β-Si3N4 (P63/m), (Hf_Si–P_Si) defect complex, lowest formation energy configuration for each q | DD-r²SCAN (remark: its two charges lie on unlike sites or axes; not checked against measurements) | ε(−1/−3) − E_v 5.19 eV | shift per unit pressure of the (-1/-3) defect level measured from the valence band edge, E_T − E_V 7 meV/GPa | pressure derivative of the (-1/-3) level depth below the conduction-band minimum 7 meV/GPa
non-crystalline Ga-Zn oxide of metal composition Ga:Zn = 1:1, Ga atom (neighbours O at 1.78, 1.82 and 1.85 Å; H at 1.66 Å; nearest metal Zn at 2.75 Å; 1.66 Å from the defect) at an O vacancy holding one H (charge +1; as H on metal; the missing O was bonded to 2 Ga and 1 Zn; nearest metals Ga at 1.8 Å, Ga at 1.9 Å, Zn at 2.6 Å, Zn at 2.9 Å and Ga at 3.3 Å) | LAK on r²SCAN geometries (remark: such values missed their lab check; a learned potential made the glass; the sign means little, as η is near 1) | ⁷¹Ga NMR quadrupolar coupling parameter C_Q 15.7 MHz | quadrupolar asymmetry 0.93
Ti-doped m-Hf0.75Zr0.25O2 (P21/c), 6.25 cat% Ti, zero external stress, random alloy modelled by one Hf23Zr7Ti2O64 SQS | LDA (remark: not checked against measurements) | energy difference from the polar Pca2_1 phase, E − E(Pca2_1) -51.6 meV per formula unit
CO adsorbed on GaAs(110) with one OH on each top Ga and one H on each top As, coverage 0.74 per nm², reacted: CHO2 (with OH from the surface, on Ga) | r²SCAN+rVV10 (remark: not checked against measurements; the surface is metastable, as it has a lower form; other products may be lower) | energy change on reactive adsorption of the gas-phase molecule (negative if exothermic) -1.15 eV